First-principles data

Crystal & Space group & Theory & Result \\
\hline
Ca3 Sb4 Y2 & Pna2_1, #33 & r2SCAN & D_calc 4.82 g/cm^3; formation energy with respect to competing phases 23 meV per atom; cohesive energy 4.04 eV atom⁻¹ \\
Bi1 V1 Zr2 & I4/mcm, #140 & r2SCAN & K0 87 GPa \\
Cu1 F7 Hg1 & P-1, #2 & r2SCAN & average volume per atom 14.7 Å3/atom \\
K1 Mo1 O6 P1 & Fddd, #70 & HSE06 & calculated Eg^dir 4.42 eV \\